Calculated properties

## In/Ta co-substituted rutile TiO₂ (1 In and 1 Ta per 16 f.u., each replacing one Ti), most stable ordering identified (Cm), optimized at zero stress, undistorted rutile axes labeled so that a ≤ b
PBEsol results
remark: not checked against measurements; the rutile cell can't hold a distortion that may lower it
lattice parameter a: 4.627 angstrom
lattice parameter b: 4.627 angstrom
unit-cell dimension c: 2.971 angstrom
volume per f.u.: 31.80 Å³
max(abs(α − 90°), abs(β − 90°), abs(γ − 90°)): 0.1 degrees

## vanadium disilicide (space group P6₂22, no. 180), cleavage fracture on (0001) planes, C40 structure, cleaved between layers 2.11 Å apart, both surfaces terminated by V and Si
r2SCAN results
remark: r2SCAN probably overstates the clean faces' magnetism
largest magnetic moment on any atom after rigid separation by 1.9 Å: 1.33 μ_B
largest magnetic moment on any atom after rigid separation by 2.6 Å: 1.32 μ_B
largest magnetic moment on any atom after rigid separation by 3.6 Å: 1.30 μ_B
largest site magnetic moment with the two halves moved rigidly far apart: 1.29 μ_B

## formation of solid nickel from Ni(CO)₄(g) and 2 O₂(g) with release of 4 CO₂(g)
ωB97M-V with measured sublimation enthalpies results
remark: this method missed its lab check
ΔH_r at 298 K: -10.80 eV

## pristine anatase TiO₂(101), F atom (in F3Si; bonded to Si, and to Ti of the surface) of reacted SiF4 (split into F3Si (on O and Ti) and F (on Ti)), at a coverage of 0.86/nm²
HSE06 ΔSCF on r2SCAN+rVV10 geometries results
remark: its lab check passed, but had no case like this; other products may be lower
BE(F 1s) relative to E_vac of the surface prior to adsorption (single-line experimental calibration): 692.77 eV

## copper (space group Fm3̄m, no. 225), iridium atoms randomly occupying copper lattice sites, N_defects/N_sites = 2.9/100
PBEsol results
RMS atomic displacement from lattice sites: 0.02 angstrom
maximum principal strain relative to the perfect crystal at equal volume, in any cell, ±2 percentage points: 1.0 %

## SiO₂ on Si₀.₇₅Ge₀.₂₅(001) pseudomorphic to Si, Si dangling bond (backed by two Si and one Ge, a centre of the Pb family) with added Br near the interface, within Si₀.₇₅Ge₀.₂₅, 0.9 Å from interface no. 1
HSE06 results
remark: one site in one model; the site was built around H, so may be tight; a lower structure may be missing; not checked against measurements
passivation reaction energy relative to Br₂ molecules, with the Fermi level at Si₀.₇₅Ge₀.₂₅ midgap (negative if exothermic): -1.99 eV
reaction energy of passivation by HBr with 1/2 H₂ released (negative if exothermic), E_F at mid-gap of Si₀.₇₅Ge₀.₂₅: -1.44 eV

## pristine aluminum (111) substrate, surface Al atom (bonded to H and 9 Al; 0.2 Å above the adsorbate-free surface's top heavy atom) beside the adsorbed product of the step N2H4 → NHNH2* + H* (N2H4 dissociates at a bond to H), at a coverage of 0.91/nm²
PBEsol ΔSCF on r2SCAN+rVV10 geometries results
remark: its lab check passed, but had no case like this; the product may have lower forms
binding energy of the Al 2p3/2 photoemission line (zero at the Fermi level, calibrated using one measured line): 72.66 eV
Al 2p3/2 chemical shift referenced to the substrate's own Al 2p3/2 line: 0.01 eV

## ordered Hf₀.₅Zr₀.₅O₂ (space group Pc, no. 7), N_O, at an O site coordinated by 2 Hf and 2 Zr (mean distance 2.19 Å), magnetic moment 0 μB in charge state +5 and 1 μB in charge state +4, metastable configuration in charge state +5
HISS results
remark: it has rearranged away from the named sites; one charge is never the lowest (negative U); an unsure charge correction; a lower structure may be missing; such values missed their lab check
E(q = +5, R_eq of q = +4) − E(q = +5, R_eq of q = +5): 1.47 eV
dimensionless Huang–Rhys coupling constant S for the defect relaxing in charge state +5 from its charge +4 geometry: 39
effective vibrational energy ħΩ of the charge +5 state along the +5/+4 configuration coordinate: 33 meV
E(q = +4, R_eq of q = +5) − E(q = +4, R_eq of q = +4): 1.61 eV
dimensionless Huang–Rhys coupling constant S for the defect relaxing in charge state +4 from its charge +5 geometry: 40
effective vibrational energy ħΩ of the charge +4 state along the +5/+4 configuration coordinate: 36 meV